Simulation summary

According to MACE-MPA-0 (machine-learned potential), Pd4Pt4Si3Ge (I4mm) has an ω_max(Γ) of the simulation cell of 433.6 cm-1 and an energy of mixing ΔE_mix (reference states: PdPtGe and PdPtSi, both in space group P4/nmm) of 1.071 meV atom⁻¹.
According to HSE06, a Li substitutional on Au in monoclinic strontium magnesium gold germanide SrMgAu2Ge2 (No. 12) (1 in every 8 substituted) (remark: doubtful) has a substitutional energy of 0.45 eV.
At the rSCAN level, the (10-11) surface plane of A-La2O3 (11.8 Å thick layer) shows a valence band maximum below the vacuum level of 2.45 eV.
At the r²SCAN+D3(BJ) level, monoclinic ZrS2Br2 (No. 12) shows a calculated minimum vertical band gap of 1.708 eV.
According to PBEsol, trigonal magnesium cadmium mercury telluride MgCd2HgTe4 (No. 156) has a frequency of the lowest Γ-point optical mode (negative values denote imaginary frequencies) of 19.48 cm-1.
According to r²SCAN+SOC, Hf substituting for Ti in Ti6N (C2/m) (1 in 24) (remark: doubtful: it includes the strain energy of another functional's geometry) has a substitutional energy of 0.19 eV.
At the TM level, monoclinic francium copper chloride FrCuCl3 (No. 15) shows a maximum spin magnetic moment on a single atom of 0.000 μ_B.
At the r²SCAN+rVV10 level, a Sn substitutional on Ru in orthorhombic ruthenium copper oxide RuCuO4 (No. 30) (1 in every 4 substituted) (remark: doubtful: a missing or small moment may come from starting with too little spin, or none) shows a DOS near EF (about ±0.4 eV) of 0.553 states/eV per atom.